LDA predicts that mu-Fe7Mo6 has a DOS within ~0.4 eV of EF of 1.308 states/eV per atom, a spin polarization near the Fermi level of -5.19 % and a max. atomic spin moment ms of 0.664 μB.